DFT results

| compound | functional | nearest-neighbour Si–Si distance [Å] |
|---|---|---|
| the Σ33 (225)[1-10] symmetric tilt grain boundary in diamond-cubic Si | r2SCAN | 2.29 |